DFT results

CuAg5Sn2 in Pm, -1% uniaxial strain along [001] by DFT-PBEsol => electronic density of states near the Fermi level (within about 0.2 eV) 0.263 states/eV per atom